Simulation summary

OH-terminated amorphous SiO₂ (4.1 OH nm⁻²), full inhibitor layer of isopropanol (bound by iPrOH → C3H7O* + H*, opening a bond of the surface), surface cell area 1.45 nm², 1.4 molecules nm⁻² | rev-vdW-DF2//r2SCAN+rVV10 (remark: r2SCAN+rVV10 missed its lab check on layers' densities and losses; one more molecule would fit; one patch of a glass that a learned potential made; sensitive to the site; the layer with a gap isn't in its best packing; the slab has a lower form; this layer may not form) | reaction energy of re-inserting the least stable molecule into the layer: -2.03 eV